Calculated properties

| formula | system | functional | remark | ⁷¹Ga quadrupole coupling C_Q (eQV_zz/h) [MHz] |
|---|---|---|---|---|
| low-density a-InGaZnO₄ (ρ = 5.53 g/cm³) | Ga atom (bonded to 4 O; 3.93 Å from the defect) at interstitial H (charge -1; as H on metal; nearest metals Zn at 1.7 Å, Zn at 1.7 Å, Ga at 3.3 Å, Zn at 3.5 Å and In at 3.7 Å) | HSE06 on r2SCAN geometries | such values missed their lab check; a learned potential made the glass; usually not the lowest form at this charge | 20.2 |